Within r2SCAN with HSE06 band edges, an Al dopant on a Ti site (Al_{Ti}) in Mg2Ti3O8 [#186] (growth conditions most conducive to defect formation) (remark: further charges may be stable) is found to have a formation energy with Fermi level in mid gap of 0.84 eV.
Au-197 Moessbauer spectrometry of HgAuI3 [#2] was studied in r2SCAN+rVV10, where its quadrupole splitting (Au) equals -3.86 mm/s, its field gradient Vzz (Au) equals -36.2 ×10²¹ V/m² and its field gradient's asymmetry (Au) equals 0.16.